Calculated properties

| compound | symmetry | system | functional | atomic volume [Å³ per atom] |
|---|---|---|---|---|
| tetragonal Zr3Te2 | I4/mmm | +3% biaxial strain in the (001) plane | r2SCAN+D3(BJ) | 26.4 |
| monoclinic CoRu5Nb2Ta2 | Cm | Cm order with 60% unlike pairs | PET-OMat-S (machine-learned potential) | 15.3 |